Simulation summary

Compound; System; Method; Remark; Result
reaction acac* + HI* → Hacac* + I* on Mo(110); Hacac: acetylacetone (enol), acac: acetylacetonate; harmonic transition-state theory on optB88-vdW//rev-vdW-DF2; the same calculation in rev-vdW-DF2 missed its lab check on barriers; "log10 of the forward rate constant in s⁻¹ at 200 °C, per site at unit coverages 11.6; log10 of the forward rate constant in s⁻¹ at 300 °C, per site at unit coverages 11.7; log10 of the forward rate constant in s⁻¹ at 400 °C, per site at unit coverages 11.8; log10 of the reverse rate constant in s⁻¹ at 300 °C, per site at unit coverages 4.2"
fourth intermediate in the aqueous cleavage of the Si-N bond of Si(NH2)3-NHSi(NH2)3 (a cluster model of silicon nitride) by acid hydrolysis with H3O⁺; "3 further explicit waters, etchant at 1 mol/L, associative path; at this point: adduct"; B3LYP-D4/C-PCM; -; "Si-N bond distance (bond to the leaving group) 1.858 Å; length of the new Si-O bond 1.641 Å; entering group–reaction centre–leaving group bond angle 112 deg"
intermediate of the gas-phase oxygen transfer Co(CO)3 + N2O → CoO(CO)3 + N2; doublet, with both the old and the new bonds; r2SCAN-D4//ωB97X-D3(BJ); "not checked against measurements; spin-contaminated"; enthalpy minus the summed enthalpies of the isolated reactants, all at 298 K 65.0 kJ mol⁻¹
fluorinated MgO(111) surface (13.1 bridging F/nm²) after substitution of 6.6 O/nm² with 2 F per O; reaction O(surface) + F2(g) → 2 F(surface) + 1/2 O2(g), 0.92 nm² surface cell; rev-vdW-DF2//r2SCAN+rVV10; "not checked against measurements; a rebuilt layer, which a real surface needn't reach"; mean energy of reaction for building up this coverage from zero -4.67 eV
gaseous CuCp(PF3); name: (cyclopentadienyl)(trifluorophosphine)copper; ωB97M-V//ωB97X-D3(BJ); -; "proportion of C 2p character in the vertically ionised molecular orbital 83 %; proportion of Cu 3d character in the vertically ionised molecular orbital 10 %; r.m.s. radius of the orbital that loses an electron on vertical ionisation 1.9 Å"
aluminum arsenide; Cu(i) defect, 1E20 defects/cc, defect charge +1, free-carrier scattering off; PBEsol (partly with r2SCAN force constants) + T-matrix and Boltzmann transport; "the same calculation in r2SCAN missed its lab check on dopants that give free carriers; the defect's scattering is probably a little low"; "drop in κ_lat at T = 300 K 61 %; excess thermal resistivity at 300 K 22 m K/kW"
gas-phase reaction GeH2Br2 → GeH2Br + Br; -; PBE0-D3(BJ); -; "enthalpy of bond dissociation at 298 K 331.3 kJ mol⁻¹; entropy of reaction at 298 K and 1 bar 139 J/(mol K)"
hydroxylated wurtzite ZnO(10-10), with 3.0 terminal OH, 3.0 bridging OH and 3.0 H2O per nm²; reaction O-H* + TiCl4 → O-TiCl3* + HCl (first ligand exchange), 1.34 nm² surface cell; r2SCAN+rVV10; other bonds change too; "ΔE_ZPE of the intrinsic activation barrier (adsorbed state → TS) -0.13 eV; zero-point correction to ETS, with the separated reactants as the zero of energy -0.13 eV; ΔZPE_ads before reaction 0.00 eV; difference in zero-point energy between the separated products and the separated reactants (products minus reactants) -0.14 eV"
gallium nitride; Ni(i) defect, most stable geometry for each charge state; DD-r2SCAN; not checked against measurements; "(1+/0) donor level above the valence band 2.68 eV; dε(+1/0)/dP, referenced to the VBM 11 meV/GPa; ∂(E_CBM − ε(+1/0))/∂P 27 meV/GPa"
MoCl5/H/Si0.5Ge0.5(100)-(2×1) with 1 ML H, i.e. one H per surface dimer atom; adsorbed as the whole molecule, 0.82 per square nanometre; RPBE-D3//r2SCAN+rVV10; "not checked against measurements; one random arrangement of the alloy; a bond of the surface opens"; adsorption energy E_ads (negative = exothermic) -0.76 eV
gas-phase electron-impact dissociative ionization ZnH(CF3) + e⁻ → CF3⁺ + ZnH + 2e⁻; -; B2GP-PLYP-D3(BJ)//ωB97X-D3(BJ); not checked against measurements; thermodynamic threshold energy at 0 K 12.16 eV
amorphous SiCN:H dielectric whose H atomic fraction is 21% (represented by Si46N32C26H28); reaction Si-C + HF → Si-F + H-C of one molecule with one Si-C bond, one typical bond, r = 1.91 Å, θ(Si–C–X) = 97°/112°/127°, nearest neighbors of attacked Si: 2 N and 2 C, of leaving C: 1 H and 3 Si; rev-vdW-DF2 on r2SCAN+rVV10 geometries; "not checked against measurements; the glass is a bond-switching model; this glass's gap and easiest reactions may be those of defects"; energy of the unreacted molecule adjacent to the bond vs. the isolated molecule and guest-free glass -0.55 eV
gas-phase reaction Si(OH)3 → Si(OH)2 + OH; -; a collision-limit estimate on PBE0-D3(BJ); not checked against measurements; "log₁₀ of the upper-bound high-pressure-limit rate coefficient in s⁻¹ at 200 °C -19.9; log₁₀ of the upper-bound high-pressure-limit rate coefficient in s⁻¹ at 300 °C -13.5; log₁₀ of the upper-bound high-pressure-limit rate coefficient in s⁻¹ at 400 °C -9.0"
O vacancy near the amorphous Al2O3/amorphous InGaZn4O7 interface; z = 3.9 Å into a-Al2O3 (z = 0 at interface 2), bonding neighbors: 4 Al; hybrid DFT (HSE06); "one site in one model; one charge is only metastable; a nearby site is lower; a lower state of another sort isn't counted; a lower structure may be missing; this method missed its lab check; includes rebonding"; offset ΔQ of the potential energy minima in the configuration coordinate diagram, +2/0 12.9 amu^½ Å
loss of one H atom from adsorbed CH3O to the Rh(111) surface, leaving HCHO* and H*; -; rev-vdW-DF2; not checked against measurements; energy of reaction with all species adsorbed separately -0.15 eV
the aqueous cleavage of the Si-N bond of SiF3-NHSi(OH)3 (a cluster model of silicon nitride) by OH⁻; 3 further explicit waters, etchant at 1 mol/L, associative path; ωB97M-V/C-PCM//B3LYP-D4; "this method missed its lab check; the change with temperature is unreliable; ωB97M-V's Si-N barriers are far below those from measured etch rates"; log10 k (Eyring, per bond, k in s⁻¹, 80 °C, 1 M etchant) 2.9
HBr adsorbed on TiN(111), with a full layer of O in the places of the next N; coverage 1.08 per nm², intact; vdW-DF2; "not checked against measurements; an idealized termination"; adsorption energy E_ads (negative = exothermic) -0.21 eV
SiI3OC(CH3)(CHC(CH3)(O)) surface species on (011)-oriented, Si-terminated PtSi (axes chosen so that b < a < c); -; detailed balance with unit sticking on optB88-vdW//rev-vdW-DF2; "the same calculation in rev-vdW-DF2 missed its lab check on binding energies; a lower, chelated state may have been missed"; "base-10 logarithm of the desorption rate constant in s⁻¹ at 200 °C -10.9; base-10 logarithm of the desorption rate constant in s⁻¹ at 300 °C -5.6; base-10 logarithm of the desorption rate constant in s⁻¹ at 400 °C -1.8"
amorphous 1:3:6 indium-gallium-zinc oxide; "Zn atom (neighbours O at 1.89 and 1.90 Å; H at 1.73 Å; nearest metal Zn at 2.83 Å; 1.73 Å from the defect) with the most spin in its sphere at an O vacancy holding one H (charge 0; as H on metal; the missing O was bonded to 1 Ga and 3 Zn; nearest metals Zn at 1.8 Å, Ga at 1.9 Å, Zn at 2.2 Å, Zn at 2.7 Å and Zn at 3.5 Å)"; HSE06 on r2SCAN geometries; "not checked against measurements; a learned potential made the glass; it may ionize in a larger cell; the isotropic part lacks core polarization; this form is never the stable one in HSE06"; "A_iso(⁶⁷Zn) 270 MHz; ⁶⁷Zn hyperfine coupling Axx (smallest-magnitude principal value) 258 MHz; principal value of A(⁶⁷Zn) with the second-largest magnitude 260 MHz; largest-magnitude ⁶⁷Zn A-tensor principal component 292 MHz"
amorphous SiBCN with 8% H (modelled as Si28B24N54C8H10); reaction Si-C + H2 → Si-H + H-C of one molecule with one Si-C bond, lowest found in a search over such bonds; rev-vdW-DF2 on r2SCAN+rVV10 geometries; "the same calculation in r2SCAN+rVV10 missed its lab check on reaction energies; the glass is a bond-switching model; this glass's gap and easiest reactions may be those of defects; the attacked bond doesn't fully break"; reaction energy ΔE referenced to the isolated molecule and the bare glass, negative if favorable -1.98 eV
gaseous TaI2; name: tantalum diiodide; B2GP-PLYP-D3(BJ)//ωB97X-D3(BJ); "not checked against measurements; a ground state's spin is unsure; probably a little low, as the bonds to iodine come out too short"; "EA (vertical) 1.76 eV; negative-ion vertical detachment energy 1.85 eV"
an isolated pair of neutral Ca and Sc atoms; lowest electronic state found, spin-unrestricted; scalar-relativistic LDA; unlike r2SCAN's; "2M_S at R = 0.3 Å 1; 2M_S at R = 2.6 Å 3; 2M_S at R = 2.8 Å 3"
the reaction CH3C(C)CHC(CH2)CH2* → CH3C(C)CC(CH2)CH2* + H* on Ru(10-15); -; optB88-vdW//rev-vdW-DF2; the same calculation in rev-vdW-DF2 missed its lab check; activation barrier relative to the adsorbed reactant 0.85 eV
amorphous Al2O3 with 7.2 OH per nm²; band of the antisymmetric C-H stretch of CH3 bonded to Si (6 modes per cell) at the reacting site after the step O-H* + SiMe3(NMe2) → O-SiMe3* + HNMe2, 1.1 nm² cell; DFT (PBEsol); "not checked against measurements; one small patch, and a learned potential made the glass; the product may have lower forms"; IR band intensity per simulation cell (electric field along the surface normal) 19 km/mol